Simulation summary

orthorhombic Zr₂Pt₂SiGe [Pmn2₁] / DFT (PBEsol) / energy of mixing from ZrPtSi and ZrPtGe in the Pnma structure: -0.913 meV/atom